First-principles data

r2SCAN+rVV10 gives monoclinic lithium yttrium iodide (C2, #5) a single-crystal elastic constant C44 of 8.3 GPa, a single-crystal elastic constant C55 of 8.1 GPa, a single-crystal elastic constant C66 of 12.3 GPa, a single-crystal elastic constant C15 of 1.0 GPa, a single-crystal elastic constant C25 of -1.0 GPa and a single-crystal elastic constant C35 of -1.0 GPa.
DFT (r2SCAN) predicts that hexagonal intermetallic PdAgZn6 (P-6m2, #187) has a density of electronic states at ε_F of 0.26 per eV per atom.